DFT results

PET-OMat-S (machine-learned potential) run on Cu3AsS4 (Pc, monoclinic) finished: isotropic shear modulus μ (Hill approximation) = 18.80 GPa, modulus of elasticity (Hill average) = 50.77 GPa, largest normal-mode wavenumber at the simulation cell's Brillouin-zone center = 323.8 cm-1, relative energy E_rel (reference: I-42m ordering) = 49.02 meV per atom, Poisson's ratio (Voigt–Reuss–Hill average) = 0.350, polycrystalline P-wave velocity = 4.306 km s⁻¹; vs observed: Cu3AsS4 (phase not stated): shear modulus 47.5 GPa (298 K, ultrasound), Young's modulus 132 GPa (298 K), longitudinal speed of sound 5.5 km/s (298 K, ultrasound)
PET-OMAD-S (machine-learned potential) run on LaRhP (P6_3/mmc, hexagonal) finished: isotropic shear modulus μ (Hill approximation) = 24.06 GPa, modulus of elasticity (Hill average) = 67.50 GPa, elastic modulus C11 = 176.3 GPa, elastic modulus C12 = 146.7 GPa, elastic modulus C13 = 79.65 GPa, elastic modulus C33 = 126.9 GPa